single Re atom on free-standing ML h-BN with an N-rich 5-7 tilt grain boundary (N-N bonds, misorientation 21.8°)
functional: r2SCAN+rVV10
remark: this method missed its lab check
adsorption energy at the most stable site, relative to the isolated atom (positive = bound): 2.15 eV
most favorable site energy measured from bulk rhenium: 5.81 eV
energy change from an adatom on the pristine sheet to the most stable site: -1.93 eV

the reactant complex of the gas-phase silylation AlF3 + Si2Cl6 → Al(SiCl3)F2 + SiCl3F, singlet
functional: ωB97X-D3(BJ)
Al-F bond length (bond that breaks during the reaction): 1.67 Å
Mayer bond order of the reaction's scissile Al–F bond: 0.96
internuclear distance R(Si-Si) of the bond that undergoes scission: 2.33 Å
Mayer index for the Si–Si bond that undergoes scission: 0.89
aluminum–silicon distance for the bond that the reaction forms: 3.44 Å
MBO of the Al–Si bond that forms in the reaction: 0.00

aqueous oxidation of the Si(OH)2-Si back bond at an edge site of an H-capped Si10 cluster modelling silicon (100), by H2O2 with HF, nonconcerted oxidation, 3 additional explicit H₂O, 1 M preformed etchant complex
functional: r2SCAN-D4/SMD//B3LYP-D4
remark: this method missed its lab check; in ωB97M-V/SMD it lies below a neighboring minimum, so is no barrier from that side
G_rel of the Si–O bond-forming, H-transfer transition state TS1 (25 °C, zero at separated reactants): 57.7 kJ/mol

wurtzite GaN (P6_3mc), Au_Ga center, charge -1, spin 1/2, about C3v symmetry, nucleus: N with 3 Ga at 1.88 to 1.90 Å and 1 Au at 2.22 Å, 2.22 Å from the atom with the most spin, mean of 3 alike
functional: DD-PBE0 on HSE06 geometries
a_iso(¹⁴N): 3.05 MHz
dipolar hyperfine coupling T of ¹⁴N (A∥ = A_iso + 2T): 3.17 MHz
¹⁴N quadrupole coupling constant e²qQ/h: 0.59 MHz
net unpaired spin inside the atomic Voronoi polyhedron: 0.059 electrons

In-Ga-Zn oxide (amorphous, 1:4:1 metal atomic ratio), H atom (neighbours Ga at 1.70 Å (which has 5 O), Ga at 1.77 Å (5 O); nearest O at 2.20 and 2.30 Å) at an O vacancy with one H 3.7 Å away (charge 0; as H on metal; the missing O was bonded to 3 Ga; the metals nearest to the vacant site are Ga at 1.5 Å, Zn at 2.1 Å, Ga at 2.6 Å, Ga at 3.1 Å and In at 4.0 Å)
functional: r2SCAN meta-GGA
remark: not checked against measurements; a learned potential made the glass; this form is never the stable one in HSE06
¹H a_iso: 13.5 MHz
smallest-magnitude eigenvalue of the ¹H hyperfine matrix: 11.7 MHz
A_mid(¹H) (hyperfine principal value of intermediate magnitude): 12.9 MHz
strongest principal hyperfine coupling to the hydrogen-1 nucleus: 15.9 MHz

conversion of surface-bound Ir(N,N′-dimethylacetamidinato)(CO)2 into Ir(CH3NC(CH3)NCH2)(CO)2* and an adsorbed H atom on a (111) iridium surface with a coadsorbed CH3 layer of 6.2 per nm², 1.61 nm² cell, Me-amd: N,N'-dimethylacetamidinate
functional: rev-vdW-DF2
breaking C-H bond distance at the TS: 1.99 Å
abs(ν_imag) at the TS, rigid slab: 55 cm^-1
net Bader charge of the adsorbate at the transition state: -0.07 e
zero-point energy correction to the forward activation energy: -0.18 eV

a-In-Zn-O (cation ratio In:Zn = 2:1), O atom (bonded to 3 In at 2.15 to 2.19 Å), defect-free quenched configuration #7
functional: LAK on r2SCAN geometries
remark: such values missed their lab check; a learned potential made the glass
¹⁷O quadrupolar coupling constant C_Q: 2.81 MHz

second intermediate in the OH⁻-mediated aqueous cleavage of the Si-Si bond of the silicon model cluster Si(SiH3)3-SiH3, 3 further explicit waters, etchant at 1 mol/L, associative path; at this point: with the bond broken and a new group on the center
functional: B3LYP-D4/C-PCM
Si–Si_LG distance (LG: leaving group): 2.937 Å
Si–O distance to the incoming group: 1.752 Å
angle of the new bond relative to the bond to the leaving group: 177 °

Nb_4 on the (101) surface of α-cristobalite SiO2 bearing 4.9 F atoms per nm², unreacted adsorbed state
functional: HSE06+D3(BJ)//r2SCAN+rVV10
remark: the same calculation in r2SCAN+rVV10 missed its lab check; rests on an intact structure that is metastable against reacting with the surface
E(heaped or upright) − E(flat-lying): -0.19 eV

clean β-Si3N4(10-10) surface, surface N atom (bonded to 3 Si; 2.1 Å below the adsorbate-free surface's top heavy atom) beside intact adsorbed acetic acid, adsorbed at an areal density of 0.76/nm²
functional: r2SCAN ΔSCF on r2SCAN+rVV10 geometries
remark: its lab check passed, but had no case like this; at best metastable, as a reacted form is lower; a bond of the surface opens
E_B(N 1s) (adsorbate-free surface E_vac = 0, calibrated to one experimental line): 403.03 eV
N 1s chemical shift referenced to the substrate's own N 1s line: -0.48 eV
initial-state part of BE(N 1s) − BE(substrate N 1s): -0.61 eV
relaxation contribution to the N 1s chemical shift with respect to the substrate peak: 0.13 eV

interstitial H in amorphous In-Sn-O with an In/Sn atomic ratio of 5/1, -1 charge state, OH with O bonded to In×2 (2.12/2.14 Å), d(H···O) = 1.63 Å to the next O
functional: r2SCAN meta-GGA
remark: a learned potential made the glass; this method's wavenumbers just missed their lab check
O-H stretching vibration wavenumber without anharmonic correction: 2829 cm^-1
r(O–H): 1.011 Å
q_Bader(H): 0.61 e

polar orthorhombic (Pca21) Hf0.5Zr0.5O2 with Ba on 3.12% of the cation sites and compensating vacancies on 1.56% of the O sites, clamped to the polar phase's (001) plane at +1% biaxial strain, in its own lowest orientation, one quasi-random Zr16Hf15BaO63 cell
functional: HSE06 on r2SCAN+rVV10 geometries
remark: not checked against measurements
film energy relative to the polar orthorhombic phase (Pca2_1) film: -4.1 meV per formula unit

2H-AlN, Zr_Al center, charge -1, spin 1, about C3v symmetry, nucleus: Zr with 5 N at 2.14 to 2.66 Å, part of the defect and with the most spin
functional: DD-PBE0 on HSE06 geometries
remark: hardly checked against measurements for such a metal; the orbital term is left out, and may be large; the isotropic part lacks core polarization
Zr-91 spin-dipolar hyperfine constant A_dip (A∥ = A_iso + 2A_dip): -6.68 MHz

SiH2I2 adsorbed on Si0.5Ge0.5(100), with OH on each dimer's Si and H on its Ge, on alternate sides of the row, coverage 0.82 per nm², reacted: split into SiH2I (on Ge) and I (on Si), 1 I-Si bond opened
functional: rev-vdW-DF2//r2SCAN+rVV10
remark: not checked against measurements; one random arrangement of the alloy; other products may be lower
adsorption energy of the reacted state relative to the gas-phase molecule (negative if exothermic): -0.67 eV

a-In-Zn-O (cation ratio In:Zn = 1:2), O atom (neighbours In at 2.05 Å (which has 4 O), In at 2.15 Å (5 O), In at 2.27 Å (5 O); 2.35 Å from the defect) at an O vacancy (charge +2; the missing O was bonded to 2 In and 2 Zn; nearest metals Zn at 2.2 Å, In at 2.5 Å, Zn at 2.6 Å, In at 2.6 Å and Zn at 3.3 Å)
functional: r2SCAN with a full core hole
remark: such values missed their lab check; a learned potential made the glass
change in oxygen K-edge X-ray absorption onset energy from that of the same atom without the defect: -0.13 eV
shift of the intensity-weighted mean energy of the O K-edge absorption vs. the same atom with the defect absent: -0.67 eV

(100) germanium with a 2×1 dimer reconstruction and every dimer atom singly Br-terminated, etch step (*Ge)2GeBr2 + H2O(g) → (*Ge)GeBr2(OH) + *GeH (H2O breaking the Ge-Ge back bond; once the site has reacted with 1 Br2), 1.28 nm² surface cell
functional: HSE06-D3(BJ)//r2SCAN+rVV10
remark: r2SCAN+rVV10 missed its lab check on barriers; a higher saddle may lie on the way; includes the strain of a crowded layer; one ligand starts as a bridge to another atom; other bonds change too; the saddle covers only a later part of the step; the saddle covers only part of the step
reverse barrier height: 0.79 eV